DFT results

| formula | space group | system | experimental value | theory | result |
|---|---|---|---|---|---|
| CdGaSbTe | R3m | +2.25% biaxial strain in the (0001) plane | - | r²SCAN | unit cell dimension a 4.545 Å; c 22.05 Å; theoretical density 5.449 g/cc; average nearest-neighbor distance ⟨d_NN⟩ 2.725 Å; shortest Te–X distance (X in the first shell) 2.682 Å; maximum first-shell Te–neighbour separation r_max 2.843 Å |
| Cu3AsSe4 | I-42m | -0.8% uniaxial strain along [001] | unstrained Cu3AsSe4 (I-42m): density 5.61 g/cm³; unstrained Cu3AsSe4 (tetragonal, sphalerite-like, I-42m): a = 5.57, c = 10.957 Å | r²SCAN | unit cell dimension a 5.583 Å; c 10.97 Å; theoretical density 5.649 g/cc; average nearest-neighbor distance ⟨d_NN⟩ 2.391 Å; shortest Cu–X distance (X in the first shell) 2.378 Å; maximum first-shell Cu–neighbour separation r_max 2.404 Å |